Simulation summary

cadmium metaborate (CdB$_{2}$O$_{4}$) in #87, -1.2% uniaxial deformation along [001] / HSE / computed E$_{g}$: 4.3 eV
BaSrRhSi in #160 / r²SCAN-L / computed E$_{g}$: 0.0 eV
Sb2AsTe in C2/m, +3% shear strain between [010] and [100] / LDA / computed E$_{g}$: 0.0 eV
HfNi$_{2}$Si$_{2}$ in #139 / TPSS / computed E$_{g}$: 0.0 eV
CV$_{2}$ in #164 / HISS / computed E$_{g}$: 0.0 eV [measured: VC0.5 (alloy, orthorhombic, Pbcn): band gap 0 eV (a metal, no gap)]
Ag2AlInS2Te2 in C2 / GW (G0W0@HSE06) / computed E$_{g}$: 1.9 eV
zinc monosulfide (ZnS) in #63 / r²SCAN+rVV10 / computed E$_{g}$: 0.6 eV [measured: ZnS (zinc blende, F-43m): band gap 3.68 eV (direct, bulk)]
Ba2TiOS3 in Immm / HSEsol / computed E$_{g}$: 1.7 eV